Q: What does r2SCAN+D3(BJ) give for Hf2Zr2Se7Te (Cm) (at 3 GPa)?
A: The lattice constant a is 24.92 Å, the lattice constant b is 3.729 Å, the lattice constant c is 6.471 Å, the density is 6.974 g/cm³, the mean distance to the nearest neighbour is 2.665 Å and the shortest distance from Zr to its first shell of neighbours is 2.648 Å.

Task: estimate the r2SCAN+D3(BJ) result for In3GaS4 (No. 156).
Answer: mean electron mass 0.19 electron masses

Task: estimate the PBEsol result for Ga6PAs5 (No. 146).
Answer: energy of formation -0.32 eV per atom

Task: estimate the r2SCAN result for W3Ta2NbAl2 (No. 6).
Answer: density 13.53 g/cm³, mean distance to the nearest neighbour 2.600 Å, lattice constant a 5.037 Å, lattice constant b 5.087 Å, lattice constant c 5.080 Å and β of the conventional cell 90.17 °

Q: What does r2SCAN give for Sc4BiSe3 (No. 47) (-1.2% uniaxial strain along [010])?
A: The longest distance from Bi to its first shell of neighbours is 2.940 Å and the mean transverse strain is 0.164 %.

Q: What does r2SCAN give for LuSe2 (No. 59)?
A: The density of states within about 0.4 eV of the Fermi level is 0.139 states/eV per atom.

Q: What does PBEsol give for LiZnFeO3 (C2) (remark: doubtful: it relaxed to a cell whose proportions differ from the given one's by over 8%)?
A: The hole mass (harmonic mean over directions) is 1.282 m_e and the largest spin moment on one atom is 3.813 μB.

Task: estimate the r2SCAN result for L12 uranium trialuminide (+0.75% uniaxial strain along [001]) (remark: not the ground state; doubtful; without LO-TO splitting).
Answer: top optical phonon 268 cm⁻¹